| Compound | System | Method | Remark | Result |
|---|---|---|---|---|
| cubic diamond (C) | vacancy–sulfur complex (V(C)–S(C)), charge -1, spin 1/2, about D3d symmetry, nucleus: C with 4 C at 1.54 to 1.56 Å, 3.13 Å from the atom with the most spin, mean of 6 alike | HSE | - | isotropic ¹³C hyperfine coupling a 8.68 MHz; axial ¹³C hyperfine coupling b (A∥ = a + 2b) 2.06 MHz; net spin on the atom (in its Voronoi cell) 0.017 electrons; net s spin on the atom (in its PAW sphere) 0.001 electrons; net p spin on the atom (in its PAW sphere) 0.007 electrons |
| 4H-SiC | magnesium–beryllium complex (Mg(Si)–Be(Si)), 4H polytype, charge -1, spin 1/2, on the hexagonal site of Si and the hexagonal site of Si, about C1 symmetry, nucleus: C with 4 Si at 1.88 to 1.91 Å, 2.89 Å from the atom with the most spin | r²SCAN on HSE06 geometries | may be spin-contaminated; in a test radical the isotropic part was over 25% off the all-electron value | isotropic ¹³C hyperfine coupling a 20.0 MHz; axial ¹³C hyperfine coupling b (A∥ = a + 2b) 10.1 MHz |